Computed values

Zr₂Bi in I4/mmm, #139
functional: DFT (r2SCAN)
Re(ε) at 633 nm: -1.0
dielectric loss factor ε″ at 633 nm wavelength: 15

SrY4S5 in C2/m
functional: DFT (r2SCAN)
Re(ε) at 633 nm: -5.8
dielectric loss factor ε″ at 633 nm wavelength: 2.3

La₂Cu₂Si in Cmmm, #65
functional: DFT (r2SCAN)
Re(ε) at 633 nm: 1.5
dielectric loss factor ε″ at 633 nm wavelength: 17

Zr₂Ru₅AlB₂ in P4/mbm, #127
functional: DFT (r2SCAN)
Re(ε) at 633 nm: 11
dielectric loss factor ε″ at 633 nm wavelength: 17

Zr6BSb2 in P-62m
functional: DFT (r2SCAN)
Re(ε) at 633 nm: 0.60
dielectric loss factor ε″ at 633 nm wavelength: 22

Ta₂NbPt₃ in Pmma, #51
functional: DFT (r2SCAN)
Re(ε) at 633 nm: -4.8
dielectric loss factor ε″ at 633 nm wavelength: 31

La₃MgPd₈ in R3m, #160
functional: DFT (r2SCAN)
Re(ε) at 633 nm: -2.1
dielectric loss factor ε″ at 633 nm wavelength: 17

InBi₄ in C2/m, #12
functional: r²SCAN+rVV10
Re(ε) at 633 nm: -25
dielectric loss factor ε″ at 633 nm wavelength: 20

Zr₃Au₂Al₇ in R3̄m, #166
functional: DFT (r2SCAN)
Re(ε) at 633 nm: 3.2
dielectric loss factor ε″ at 633 nm wavelength: 27

Zr₂Ni₃CuAl₂ in P3m1, #156
functional: DFT (r2SCAN)
Re(ε) at 633 nm: 11
dielectric loss factor ε″ at 633 nm wavelength: 16

Y₂ScZn₆ in P6/mmm, #191
functional: DFT (r2SCAN)
Re(ε) at 633 nm: -6.7
dielectric loss factor ε″ at 633 nm wavelength: 12

MgAg₅Ga₆ in C2/m, #12
functional: DFT (r2SCAN)
Re(ε) at 633 nm: -27
dielectric loss factor ε″ at 633 nm wavelength: 16